crystal, space group, system, method, remark, result
GaScB2O6, R-3, -, GGA-PBEsol, -, average volume per atom 9.3 A^3/atom
Cr3C2, Pnma, -, GGA-PBEsol, -, DOS within ~0.4 eV of E_F 0.681 states/eV per atom
K2NiF4-type Ca2GeO4, -, -, HSE, -, calculated min. direct gap 5.640 eV; median energy of optical transitions 11.68 eV
Au3Y2Si, Pmm2, -, TPSS, -, DOS within ~0.2 eV of E_F 0.456 states/eV per atom
Al4InP4Sb, R3m, +3% (0001) biaxial strain, HSE, -, average volume per atom 24.1 A^3/atom
CS2, P42/mnm, -, HSE06+D3, -, calculated min. direct gap 4.059 eV
WAlN3, Pmc21, -, GGA-PBEsol, -, k (193 nm) 1.556
GaInP2, P3m1, -, GGA-PBEsol, -, average volume per atom 22.7 A^3/atom
Pb7SnSe4Te4, Pm, -0.8% (010) biaxial strain, r2SCAN+rVV10, -, strain energy per atom 1.090 meV/atom; mean in-plane normal stress in the tension-positive convention -0.692 GPa
SnAlFe, I4mm, -, DFT-LDA, -, net magnetic moment μ 0.30 Bohr magnetons per atom
Al2InZr, P4/mmm, -, HSE, doubtful, mean Fermi velocity ⟨v_F⟩ 6.702 10⁵ m/s
GaSiO3, P-31m, -, DFT-LDA, -, conduction-band effective mass 0.40 mₑ
Ta2N, P-31m, -2.4% uniaxial strain along [1-100], optPBE-vdW, -, average volume per atom 13.5 A^3/atom
SbSO, I4/mmm, -, SCAN, -, DOS within ~0.2 eV of E_F 0.063 states/eV per atom
TlKIn2O2, Cm, at 4 GPa, r²SCAN, -, a-axis length 11.54 angstrom; b 3.341 angstrom; cell length c 6.351 angstrom; theoretical density 6.976 g/cm3; average distance from each atom to its closest neighbor 2.354 angstrom; minimum first-shell coordination distance d_min of Tl 2.753 angstrom
UCu2, Cmcm, -, SevenNet-0 (machine-learned potential), without LO-TO splitting, highest phonon wavenumber at q = 0 (without LO–TO splitting) 291 cm-1